Computed values

With PBEsol, we obtain for In2AlP3 (Imm2) (lattice parameters set to In2AlAs3 values) an average electron effective mass of 0.06 m0.
With PBEsol, we obtain for Mg4CdZnS6 (P2/m) (at p = 2 GPa) an average electron effective mass of 0.30 m0.
Calculations on Bi2SO5 (P1) (at p = 7.5 GPa) with HSE06 yield an average electron effective mass of 0.55 m0.
Calculations on ordered K0.5Rb0.5CdIrCl6 (C2) ([100] axis strained uniaxially by -1%) with r2SCAN yield an average electron effective mass of 3.94 m0.
Calculations on K2TlPO4 (Imm2) ((001) plane strained biaxially by -0.75%) with HLE17 (remark: doubtful) yield an average electron effective mass of 1.18 m0.
With AM05, we obtain for SrSi4O9 (C2) an average electron effective mass of 0.55 m0.
Calculations on LiLa2FeO6 (R-3) ([0001] axis strained uniaxially by +1.5%) with r2SCAN (remark: not the ground state) yield an average electron effective mass of 1.51 m0.
Calculations on AgSi2AsP2 (Cc) with PBEsol yield an average electron effective mass of 0.26 m0.
Calculations on PbGe3O8 (C2/m) with PBEsol yield an average electron effective mass of 0.16 m0.
Calculations on AgCNTe (Pnnm) with LAK yield an average electron effective mass of 0.73 m0.
Calculations on chalcopyrite silver gallium telluride (under uniaxial strain of +1% in the [110] direction, other dimensions fixed) with PBEsol (remark: doubtful: the gap is so narrow that the bands may be inverted) yield an average electron effective mass of 0.03 m0.
With r2SCAN, we obtain for AlSiO3 (P-31m) (remark: doubtful) an average electron effective mass of 2.42 m0.
With HSE06, we obtain for MgAg2ZrSe4 (I-4) ((001) plane strained biaxially by +2.4%) an average electron effective mass of 0.70 m0.
Calculations on silicon dioxide (P2_1) ([100], [010] shear strain component = +4.5%) with r2SCAN yield an average electron effective mass of 0.55 m0. In experiments on SiO2 (amorphous), the electron mass is 0.5 m_e (film, tunnelling effective mass, thermally grown thin oxide, Fowler-Nordheim tunnelling).
With LDA, we obtain for Pb2SeBr2 (R-3m) an average electron effective mass of 0.26 m0.
With LDA, we obtain for Mg2Zn4Se5Te (Cm) an average electron effective mass of 0.10 m0.
Calculations on C28H30O2S2 (P-1) (at p = 3 GPa) with TASK yield an average electron effective mass of 1.23 m0.
Calculations on MgV2O5 (Cmcm) ([001] axis strained uniaxially by +1.2%) with r2SCAN (remark: doubtful) yield an average electron effective mass of 2.63 m0.
Calculations on Mg3N2 (P-3m1) (-3% biaxial strain in the (11-20) plane) with BLYP yield an average electron effective mass of 0.20 m0.
Calculations on LuScTa2O8 (P2) ((100) plane strained biaxially by +1.5%) with LAK (remark: doubtful) yield an average electron effective mass of 1.85 m0.
With LDA, we obtain for GaBN2 (P-4m2) (under uniaxial strain of +2% in the [110] direction, other dimensions fixed) (remark: doubtful: the result may have an error that comes from the set-up or the analysis) an average electron effective mass of 0.46 m0.
Calculations on C2F3N (P2_1/c) (at p = 1.5 GPa) with r²SCAN+D3(BJ)+SOC (remark: doubtful) yield an average electron effective mass of 2.95 m0.
With r²SCAN+D3(BJ), we obtain for C3H3N7S3 (P-1) (at 4.5 GPa) (remark: doubtful) an average electron effective mass of 0.80 m0.
With HSE06, we obtain for cubic strontium stannate (Pm-3m) ((111) plane strained biaxially by -1.5%) an average electron effective mass of 0.24 m0.
Calculations on Cu2ZnY2S5 (Cm) with SG4 yield an average electron effective mass of 0.47 m0.
Calculations on HfNAt (Pmmn) with vdW-DF2 yield an average electron effective mass of 0.45 m0.
Calculations on NaCuMnSe2 (Cm) ((001) plane strained biaxially by -0.8%) with PBEsol (remark: doubtful) yield an average electron effective mass of 0.20 m0.
With rSCAN, we obtain for α-vanadia (Pmmn) an average electron effective mass of 2.73 m0.
With r2SCAN, we obtain for Ba3In2P4 (C2/c) an average electron effective mass of 0.44 m0.
With TASK, we obtain for Na3AuTe2 (I4_132) an average electron effective mass of 0.35 m0.
Calculations on NbVO5 (P4/nmm) with r2SCAN (remark: doubtful) yield an average electron effective mass of 0.98 m0.
Calculations on NaH2I (P21/m) with SCAN+rVV10 yield an average electron effective mass of 0.54 m0.